Calculated properties

When the dissociation of [Ce(C₂O₄)(H₂O)₇]⁺ into [Ce(C₂O₄)(OH)(H₂O)₄], 2 H₂O and H⁺ in aqueous solution (ligand, in any protonation state: oxalate) is calculated with ωB97M-V/SMD//B3LYP-D4 with no outer waters and a literature proton hydration energy (remark: this method missed its lab check; the method's mean absolute error on like measurements is 4.1 log units; a structure keeps a stray imaginary mode), the acid dissociation constant (pKa) at 25 °C is 8.5 and the standard free energy of reaction (ΔG°_r, 25 °C) is 48.6 kJ mol⁻¹.
When the gas-phase silylation VCl4 + Si2H6 → V(SiH3)Cl3 + SiH3Cl is calculated with ωB97M-V on a saddle from the learned potential OrbMol-v2 (remark: not checked against measurements; DFT didn't confirm this saddle), the TS electronic energy relative to isolated reactants (doublet surface) is 129.1 kJ mol⁻¹.
We ran DFT-PBEsol on Au_4/β-Si₃N₄(0001) (bare surface) (putative global minimum, unreacted with the surface) (remark: the same calculation in r2SCAN+rVV10 missed its lab check; the surface is metastable, as it has a lower form) and found that its per-atom dissociation energy of the supported cluster into isolated adatoms is 0.50 eV and its energy required to detach a single atom from the cluster onto the bare surface as an isolated adatom is 0.51 eV.
When N on O's site next to a vacancy of In in bixbyite In2O3 (Ia-3) (charge 0, spin 1, on the In site with 6 O at a mean 2.19 Å, about C1 symmetry, nucleus: In with 5 O at 2.09 to 2.18 Å, 3.47 Å from the atom with the most spin) is calculated with r2SCAN on HSE06 geometries (remark: the isotropic part lacks core polarization), the ¹¹⁵In isotropic hyperfine constant is 16.1 MHz and the anisotropic ¹¹⁵In hyperfine interaction constant b (A∥ = a + 2b) is 3.12 MHz.